{"compound": "MgCoS2 (magnesium cobalt sulfide)", "space_group": "R3m", "method": "r2SCAN", "net magnetic moment μ [μB per atom]": 0.00}